Simulation summary

We ran HSE06 on Nb10W in #12 (on the lattice of WMo10) and found that its average DOS within approximately ±0.4 eV of the Fermi level is 0.942 states/eV per atom.

When CoPt2Ni3Si6 in P4mm is calculated with LAK, the average DOS within approximately ±0.4 eV of the Fermi level is 0.230 states/eV per atom.

We ran MS-PBEl on Hf2NbTe6 in #162 (P-31m order with 67% unlike pairs) and found that its average DOS within approximately ±0.4 eV of the Fermi level is 0.514 states/eV per atom.

We ran r2SCAN+D3(BJ) on ZrO5 in Cmcm and found that its average DOS within approximately ±0.4 eV of the Fermi level is 0.761 states/eV per atom.

When Se4SnTi in #112 (on the lattice of SnGeSe4) is calculated with vdW-DF2, the average DOS within approximately ±0.4 eV of the Fermi level is 0.241 states/eV per atom.

When TiW2 in #194 is calculated with PBEsol, the average DOS within approximately ±0.4 eV of the Fermi level is 0.595 states/eV per atom, the G_VRH is 83.05 GPa, the polycrystalline Young's modulus (Hill) is 222.2 GPa, the c11 is 368.1 GPa, the c12 is 166.1 GPa and the c13 is 159.2 GPa.

We ran PBEsol on Ge4Hf3Pt4 in #71 and found that its average DOS within approximately ±0.4 eV of the Fermi level is 0.320 states/eV per atom.

We ran HSE06 on Sb2Sc3Te in #194 and found that its average DOS within approximately ±0.4 eV of the Fermi level is 0.326 states/eV per atom.